Simulation summary

CuAu-I Ga0.5Al0.5As, Pt interstitial, alloy with an ordered atomic arrangement
functional: r2SCAN with HSE06 band edges
remark: a lower state may be missing; spin-orbit coupling matters here, and is left out; less sure for a partly filled d or f shell
(+1/0) donor level above the valence band: 0.27 eV
(+1/0) donor level below the conduction band: 1.58 eV

GaSb (F-43m) with Ca on 3.12% of the Ga sites (5.5×10²⁰ cm⁻³), periodic array of neutral dopants, at the undoped r2SCAN+rVV10 lattice, site symmetry 3m, no spin-orbit coupling
functional: TASK on r2SCAN geometries
remark: the same calculation in HSE06 missed its lab check; another form is close in energy, and other methods may prefer it
shift of the absorption edge to higher energy: 0.445 eV
hole conductivity effective mass: 0.342 m_0
bare plasma energy: 1.49 eV